Fe2Pt [I4/mmm], (101) surface | DFT (r2SCAN) | electron work function: 4.26 eV